Simulation summary

[HSE06] ordered InAs0.25P0.75 [P-43m, No. 215]: formation energy = -0.34 eV/atom
[the RPA on formation and cohesion (on r2SCAN's orbitals)] AgCuZn2 [P4/mmm, No. 123]: formation energy by the RPA = -0.10 eV per atom, cohesive energy by the RPA = 2.15 eV per atom
[r2SCAN] Sr3Mg2O5 [Immm]: volume = 14.6 Å³/atom
[r2SCAN] Cu3S4Ti [P-43m, No. 215]: magnetic moment = 0.10 μB/atom
[Boltzmann equation in PET-OMat, on a structure that the potential relaxed and DFT didn't] CrVO4 (chromium vanadate) [Cmcm, No. 63], temperature: 300, grain: 50: mean lattice thermal conductivity in grains of 50 nm at 300 K by the Boltzmann equation in a learned potential = 10.51 W/(m K)
[HSE06] AgCd2InS4 [Cm, No. 8]: magnetic moment = 0.00 μB/atom
[r2SCAN] Na2UO4 (sodium monouranate) [Pbam, No. 55]: electronic permittivity by r2SCAN = 3.58
[Boltzmann equation in r2SCAN] CdCN2 (cadmium cyanamide) [R-3m, No. 166]: share of the lattice thermal conductivity that is tunnelling between modes at 300 K by the Boltzmann equation in r2SCAN = 7.72 %, ratio of the best direction's lattice thermal conductivity to the worst's at 300 K by the Boltzmann equation in r2SCAN = 1.65, lattice thermal conductivity in its worst direction at 300 K by the Boltzmann equation in r2SCAN = 5.65 W/(m K), mean width of the phonons, as a share of their frequency, at 300 K by the Boltzmann equation in r2SCAN = 4.57 %, mean lattice thermal conductivity in r2SCAN at 300 K = 6.87 W/(m K)
[r2SCAN] LiVO3 (lithium metavanadate) [P21/c, No. 14]: shear modulus = 24 GPa, Young's modulus = 62 GPa
[Boltzmann equation in r2SCAN] ordered Mg0.75Cd0.25S [P-43m, No. 215]: ratio of the best direction's lattice thermal conductivity to the worst's at 300 K by the Boltzmann equation in r2SCAN = 1.00, lattice thermal conductivity in its worst direction at 300 K by the Boltzmann equation in r2SCAN = 12.69 W/(m K), mean width of the phonons, as a share of their frequency, in r2SCAN at 300 K = 0.9 %, mean lattice thermal conductivity at 300 K by the Boltzmann equation in r2SCAN = 12.69 W/(m K)
[r2SCAN+U] YMoO3 [Pnma]: Debye mean of the sound speeds = 3.75 km/s, highest sound speed in any direction = 7.56 km/s, lowest sound speed in any direction = 2.79 km/s, acoustic impedance of a polycrystal = 41.9 MRayl, least lattice thermal conductivity at 300 K by Cahill's model = 1.15 W/(m K)
[Slack's formula on r2SCAN's elastic constants] Sr3Sn2O7 [Cmc21]: lattice thermal conductivity at 300 K by Slack's formula = 4.8 W/(m K)
[BSE on r2SCAN] Li2SiO3 (lithium metasilicate) [Cmc21, No. 36]: linear dichroism of the O K edge = 1.596 Mb, depth of the O K edge's first peak under the conduction band by the Bethe-Salpeter equation = 0.5 eV
[r2SCAN] Ti2AlGe3 [Amm2], (115) surface: surface energy = 1.42 J/m2
[r2SCAN] ErAgGe [P-62m]: density = 9.60 g/cm³, energy above competing phases = -70 meV/atom, states at Fermi level = 0.10 per eV per atom
[r2SCAN with the coupling to phonons] BrS4Y5 [I4/m, No. 87]: Sommerfeld coefficient γ in r2SCAN, with any correction for spin-orbit coupling = 22.31 mJ/(mol K²)